Calculated properties

Calculations on a cubic CsF(100)/2H-AgAlO₂(10-10) heterostructure with r2SCAN+rVV10 with HSE06 band edges yield a VBO (film − the substrate) of -1.46 eV and a CBO (film − the substrate) of 3.00 eV.